Computed values

[r2SCAN ΔSCF on r2SCAN+rVV10 geometries] bare α-Al2O3(0001), surface Al atom (bonded to 3 O, and to O of the adsorbate; 0.4 Å above the adsorbate-free surface's top heavy atom) beside reacted AlMe2(OiPr) (split into C4H10AlO (on Al and O) and CH3 (on Al)), coverage 0.73 per nm² (remark: its lab check passed, but had no case like this; other products may be lower): core-level Al 2p3/2 binding-energy shift (relative to the substrate's own line) = 0.24 eV, initial-state part of the Al 2p3/2 shift (relative to the substrate's own line) = -0.08 eV, final-state (screening) part of the Al 2p3/2 shift (relative to the substrate's own line) = 0.32 eV